Compound & Space group & Case & Theory & Lowest optical phonon at the zone centre (negative if imaginary) [cm⁻¹] \\
\hline
SnO & Pmn21 & -3% biaxial strain in the (010) plane, other dimensions held & r2SCAN+rVV10 & 102.9 \\
hexagonal AlZn & P-6m2 & - & DFT-PBEsol & 102.9 \\
InCu7O4 & C2/m & - & DFT-PBE & 35.35 \\
tetragonal GaBP2 & P-4m2 & - & PET-OMAD-S (machine-learned potential) & 157.6 \\
In3GaSe4 & I-42m & - & CHGNet 0.3.0 (machine-learned potential) & -61.17 \\